| Formula | System | Method | Remark | Result |
|---|---|---|---|---|
| amorphous In-Ga oxide (In:Ga = 1:1) | O atom (neighbours In at 2.12 Å (which has 5 O), In at 2.19 Å (6 O), In at 2.22 Å (6 O), Ga at 2.22 Å (5 O)), defect-free, quenched sample 2, 1 eV broadening, energy scale calibrated to ZnO's measured peak | r2SCAN with half a core hole | not checked against measurements; a learned potential made the glass | oxygen K-edge photoabsorption cross section at peak 1 of 2 1.05 Mb; maximum cross-section σ_max of O K-edge absorption peak 2 of 2 1.05 Mb |
| amorphous InGaZnO_x (In/Ga/Zn molar ratio 5/1/6) | O atom (neighbours Zn at 1.94 Å (which has 4 O), Zn at 2.01 Å (5 O), Zn at 2.04 Å (4 O), In at 2.05 Å (4 O)), defect-free quenched configuration #4, spectral broadening 1 eV, measured ZnO peak used as the energy calibration standard | r2SCAN with half a core hole | not checked against measurements; a learned potential made the glass | oxygen K-edge photoabsorption cross section at peak 1 of 2 1.21 Mb; maximum cross-section σ_max of O K-edge absorption peak 2 of 2 0.45 Mb |
| amorphous InGaZnO_x (In/Ga/Zn molar ratio 10/1/1) | O atom (neighbours In at 2.08 Å (which has 5 O), In at 2.11 Å (6 O), In at 2.16 Å (6 O)), defect-free quenched configuration #2, spectral broadening 1 eV, measured ZnO peak used as the energy calibration standard | LAK with a full core hole on r2SCAN geometries | not checked against measurements; a learned potential made the glass | oxygen K-edge photoabsorption cross section at peak 1 of 2 0.95 Mb; maximum cross-section σ_max of O K-edge absorption peak 2 of 2 0.85 Mb |
| non-crystalline InGaZnO4 | O atom (neighbours Ga at 1.93 Å (which has 5 O), Zn at 2.15 Å (4 O), In at 2.23 Å (6 O), In at 2.23 Å (4 O); 2.47 Å from the defect) at an O vacancy (charge +2; the missing O was bonded to 1 In, 1 Ga and 1 Zn; nearest metals Ga at 2.1 Å, Zn at 2.1 Å, In at 2.5 Å, Ga at 3.0 Å and Zn at 3.4 Å), 1 eV broadening applied, energy calibrant: measured ZnO peak | r2SCAN with a full core hole | not checked against measurements; a learned potential made the glass | oxygen K-edge photoabsorption cross section at peak 1 of 4 1.14 Mb; maximum cross-section σ_max of O K-edge absorption peak 2 of 4 0.99 Mb; O K-edge XANES peak cross-section (peak 3 of 4) 0.56 Mb; O K-edge absorption cross section at the 4th of 4 peaks 0.46 Mb |
| amorphous In-Ga-Zn oxide (In:Ga:Zn = 1:3:2) | O atom (neighbours Ga at 1.84 Å (which has 4 O), Ga at 1.86 Å (4 O), In at 2.16 Å (6 O)), defect-free, quenched sample 4, 1 eV broadening, energy scale calibrated to ZnO's measured peak | LAK with a full core hole on r2SCAN geometries | not checked against measurements; a learned potential made the glass | oxygen K-edge photoabsorption cross section at peak 1 of 4 1.06 Mb; maximum cross-section σ_max of O K-edge absorption peak 2 of 4 1.05 Mb; O K-edge XANES peak cross-section (peak 3 of 4) 0.55 Mb; O K-edge absorption cross section at the 4th of 4 peaks 0.44 Mb |
| amorphous InGaZnO_x (In/Ga/Zn molar ratio 4/2/3) | O atom (neighbours Zn at 1.87 Å (which has 4 O), In at 2.06 Å (5 O), In at 2.08 Å (6 O)), defect-free quenched configuration #2, spectral broadening 1 eV, measured ZnO peak used as the energy calibration standard | r2SCAN with a full core hole | not checked against measurements; a learned potential made the glass | oxygen K-edge photoabsorption cross section at peak 1 of 3 0.75 Mb; maximum cross-section σ_max of O K-edge absorption peak 2 of 3 0.81 Mb; O K-edge XANES peak cross-section (peak 3 of 3) 0.48 Mb |
| amorphous In-Ga-Zn oxide (In:Ga:Zn = 1:2:1) | O atom (of a hydroxyl; neighbours Zn at 1.94 Å (which has 4 O), Ga at 1.96 Å (5 O), Zn at 2.23 Å (5 O); H at 0.978 Å; 0.98 Å from the defect) at interstitial H (charge +1; as a hydroxyl; nearest metals Ga at 2.3 Å, Zn at 2.4 Å, Ga at 2.5 Å, Zn at 2.7 Å and Ga at 2.9 Å), 1 eV broadening, energy scale calibrated to ZnO's measured peak | LAK with a full core hole on r2SCAN geometries | not checked against measurements; a learned potential made the glass | oxygen K-edge photoabsorption cross section at peak 1 of 3 1.44 Mb; maximum cross-section σ_max of O K-edge absorption peak 2 of 3 1.35 Mb; O K-edge XANES peak cross-section (peak 3 of 3) 0.50 Mb |
| amorphous In-Zn mixed oxide with a molar In-to-Zn ratio of 1:3 | O atom (neighbours Zn at 2.00 Å (which has 5 O), In at 2.03 Å (5 O), In at 2.05 Å (4 O); 2.31 Å from the defect) at an O vacancy (charge +2; the missing O was bonded to 2 In and 2 Zn; nearest metals In at 2.1 Å, Zn at 2.6 Å, Zn at 2.6 Å, In at 2.7 Å and Zn at 3.2 Å), 1 eV broadening applied, energy calibrant: measured ZnO peak | r2SCAN with half a core hole | not checked against measurements; a learned potential made the glass; includes a lasting rearrangement of the glass | oxygen K-edge photoabsorption cross section at peak 1 of 4 0.74 Mb; maximum cross-section σ_max of O K-edge absorption peak 2 of 4 0.78 Mb; O K-edge XANES peak cross-section (peak 3 of 4) 1.00 Mb; O K-edge absorption cross section at the 4th of 4 peaks 0.45 Mb |
| amorphous InGaZnO_x (In/Ga/Zn molar ratio 1/1/2) | O atom (neighbours Zn at 1.94 Å (which has 4 O), Zn at 2.02 Å (4 O), Zn at 2.05 Å (4 O), In at 2.14 Å (6 O)), defect-free quenched configuration #4, spectral broadening 1 eV, measured ZnO peak used as the energy calibration standard | r2SCAN with half a core hole | not checked against measurements; a learned potential made the glass | oxygen K-edge photoabsorption cross section at peak 1 of 3 1.34 Mb; maximum cross-section σ_max of O K-edge absorption peak 2 of 3 0.85 Mb; O K-edge XANES peak cross-section (peak 3 of 3) 0.79 Mb |
| amorphous InGaZnO_x (In/Ga/Zn molar ratio 4/1/1) | O atom (of a hydroxyl; neighbours In at 2.20 Å (which has 6 O), Zn at 2.23 Å (4 O), In at 2.33 Å (6 O); H at 0.974 Å; 0.97 Å from the defect) at interstitial H (charge +1; as a hydroxyl; nearest metals In at 2.6 Å, Zn at 2.6 Å, In at 2.7 Å, In at 2.8 Å and Ga at 3.2 Å), 1 eV broadening applied, energy calibrant: measured ZnO peak | LAK with a full core hole on r2SCAN geometries | not checked against measurements; a learned potential made the glass | oxygen K-edge photoabsorption cross section at peak 1 of 3 1.64 Mb; maximum cross-section σ_max of O K-edge absorption peak 2 of 3 0.70 Mb; O K-edge XANES peak cross-section (peak 3 of 3) 0.41 Mb |
| amorphous In-Ga-Zn oxide (In:Ga:Zn = 5:1:3) | O atom (neighbours Zn at 2.05 Å (which has 4 O), In at 2.15 Å (6 O), In at 2.21 Å (5 O), In at 2.27 Å (6 O); 2.4 Å from the defect) at an O vacancy (charge +2; the missing O was bonded to 4 In; nearest metals In at 2.2 Å, In at 2.4 Å, In at 2.4 Å, In at 2.4 Å and Zn at 3.6 Å), 1 eV broadening, energy scale calibrated to ZnO's measured peak | r2SCAN with half a core hole | not checked against measurements; a learned potential made the glass | oxygen K-edge photoabsorption cross section at peak 1 of 4 1.12 Mb; maximum cross-section σ_max of O K-edge absorption peak 2 of 4 1.07 Mb; O K-edge XANES peak cross-section (peak 3 of 4) 0.86 Mb; O K-edge absorption cross section at the 4th of 4 peaks 0.38 Mb |
| amorphous In-Ga-Zn oxide (In:Ga:Zn = 3:1:2) | O atom (neighbours Ga at 1.85 Å (which has 4 O), Zn at 2.04 Å (4 O), In at 2.19 Å (6 O)), defect-free, quenched sample 1, 1 eV broadening, energy scale calibrated to ZnO's measured peak | r2SCAN with half a core hole | not checked against measurements; a learned potential made the glass | oxygen K-edge photoabsorption cross section at peak 1 of 2 0.98 Mb; maximum cross-section σ_max of O K-edge absorption peak 2 of 2 1.06 Mb |
| amorphous In-Ga mixed oxide with a molar In-to-Ga ratio of 3:1 | O atom (neighbours Ga at 1.92 Å (which has 5 O), In at 2.08 Å (5 O), In at 2.11 Å (5 O)), defect-free quenched configuration #1, spectral broadening 1 eV, measured ZnO peak used as the energy calibration standard | r2SCAN with half a core hole | not checked against measurements; a learned potential made the glass | oxygen K-edge photoabsorption cross section at peak 1 of 4 0.85 Mb; maximum cross-section σ_max of O K-edge absorption peak 2 of 4 0.77 Mb; O K-edge XANES peak cross-section (peak 3 of 4) 1.09 Mb; O K-edge absorption cross section at the 4th of 4 peaks 0.81 Mb |